{"formula": "2H-MoTe2", "sg": "P63/mmc", "xc": "AMSET (on r2SCAN's bands)", "μ_n in the cell [cm²/(V s)]": 598.6, "hole mobility μ_p in the solar cell [cm²/(V s)]": 138.8}
{"formula": "half-Heusler PtSnZr", "xc": "AMSET (on r2SCAN's bands)", "μ_n in the cell [cm²/(V s)]": 72.3, "hole mobility μ_p in the solar cell [cm²/(V s)]": 85.3}
{"formula": "S4SeZn5", "sg": "P3m1, No. 156", "xc": "AMSET (on r2SCAN's bands)", "μ_n in the cell [cm²/(V s)]": 307.6, "hole mobility μ_p in the solar cell [cm²/(V s)]": 48.8}
{"formula": "AlCdSbTe", "sg": "R3m, No. 160", "case": "light: lamp, lifetime: 1, gap: G0W0, bands: semilocal", "xc": "AMSET (on r2SCAN's bands)", "μ_n in the cell [cm²/(V s)]": 1175.7, "hole mobility μ_p in the solar cell [cm²/(V s)]": 152.7}